gaseous P(iPr)Cl2⁻, doublet, anion of: dichloro(isopropyl)phosphine; ωB97X-D3(BJ); Hirshfeld spin population ρ_spin of each Cl 0.09
gaseous ZrCp2Cl2⁻, doublet, anion of: dichlorobis(cyclopentadienyl)zirconium; ωB97X-D3(BJ); Hirshfeld spin population ρ_spin of each Cl 0.05
gaseous ReOCl3⁻, doublet, anion of: trichlorooxorhenium; ωB97X-D3(BJ); Hirshfeld spin population ρ_spin of each Cl 0.05
gaseous TaCl2Br3⁺, doublet, rearranged, cation of: tribromodichlorotantalum; ωB97X-D3(BJ); Hirshfeld spin population ρ_spin of each Cl 0.00; lowest Hirshfeld spin population (N_α − N_β) on one Br atom 0.00; most positive spin population of an individual bromine atom from Hirshfeld analysis 0.50
gaseous HfPhCl3⁻, doublet, anion of: trichloro(phenyl)hafnium; ωB97X-D3(BJ); Hirshfeld spin population ρ_spin of each Cl 0.04
gaseous MoO2Cl2(NHMe2)⁺, doublet, in loosely held pieces, cation of: dichloro(dimethylamine)dioxomolybdenum; ωB97X-D3(BJ); Hirshfeld spin population ρ_spin of each Cl 0.00
gaseous Al(CH2Ph)Cl2⁻, doublet, anion of: (benzyl)dichloroaluminium; ωB97X-D3(BJ); Hirshfeld spin population ρ_spin of each Cl 0.07
gaseous CHCl2I⁻, doublet, in loosely held pieces, anion of: dichloroiodomethane; ωB97X-D3(BJ); Hirshfeld spin population ρ_spin of each Cl 0.15; integrated spin density on the I atom (Hirshfeld partitioning) 0.00